rhombohedral Po1 S8 Sn3 in #166 by DFT-HSE06 → computed smallest direct gap 2.13 eV, computed band gap in the presence of spin-orbit coupling 1.40 eV, computed lowest direct energy gap with spin–orbit effects 2.03 eV
Bi2SnSe4 in R-3m by DFT-HSE06 → computed smallest direct gap 0.74 eV, computed band gap in the presence of spin-orbit coupling 0.19 eV, computed lowest direct energy gap with spin–orbit effects 0.19 eV